DFT results

HSE06+D3(BJ) run on CoO2 in #166 (remark: doubtful) finished: calculated band gap = 2.26 eV
DFT-HSE06 run on Mo3Co2Ni in #187, lattice parameters set to Mo3Ru2Ni values finished: calculated band gap = 0.00 eV
BEEF-vdW run on C14H20CuF12N2O2 in #13 (remark: doubtful: the cells may be in different spin or electronic states, so their differences needn't come from the stated change) finished: calculated band gap = 1.00 eV
HISS run on C17H13F3O5S in #2, 2 GPa finished: calculated band gap = 2.26 eV
AM05 run on HfFeNi6 in #123, +2% [001] uniaxial strain, lateral dimensions fixed finished: calculated band gap = 0.00 eV
DFT-PBEsol run on ordered PbZnS0.5Te1.5 in #12 finished: calculated band gap = 0.00 eV
MS-B86bl run on PdCuAsO in P4/nmm finished: calculated band gap = 0.00 eV
DFT-PBEsol run on CuMnS2 in #194 finished: calculated band gap = 0.00 eV
DFT-r2SCAN run on wolframite-type ScTaO4 in #13 finished: calculated band gap = 4.60 eV
DFT-HSE06 run on V2SiAs2S2 in #187 finished: calculated band gap = 0.00 eV
GW (G0W0@r2SCAN) run on ordered Mg0.5Zn0.5CN2 in #166 finished: calculated band gap = 4.99 eV
DD-PBE0 run on AgRbSn2O3 in #166 finished: calculated band gap = 1.34 eV
DFT-HSE06 run on CdLaAu2Zn2 in #164 finished: calculated band gap = 0.00 eV
r2SCAN+rVV10 run on Ge2Bi2S2Te3 in R3m, -1.6% biaxial strain in the (0001) plane finished: calculated band gap = 0.51 eV
DFT-HSE06 run on IrAuS4 in #10, +0.75% (001) biaxial strain finished: calculated band gap = 1.19 eV
vdW-DF2 run on γ′-Ni3Al finished: calculated band gap = 0.00 eV [lab value: band gap = 0 eV (Cu3Au type, a metal, no gap)]
DFT-HSE06 run on CeRuAsO in #129 finished: calculated band gap = 0.00 eV
DFT-r2SCAN run on NaRb2Ag3BiSb in R3m finished: calculated band gap = 1.33 eV
HSE06+D3(BJ) run on C14H4Cl6N4 in #2 finished: calculated band gap = 3.30 eV
r2SCAN-L run on TiCuB in #63 finished: calculated band gap = 0.00 eV
PBE0@PBE run on Li4NCl in #166 finished: calculated band gap = 3.54 eV
LC-ωPBE run on Rb2AuI3Br2 in P-1 finished: calculated band gap = 4.52 eV
HISS run on CrAl in #227 finished: calculated band gap = 0.00 eV
HSE06+D3 run on B2S2O9 in #5, 1.5 GPa finished: calculated band gap = 9.39 eV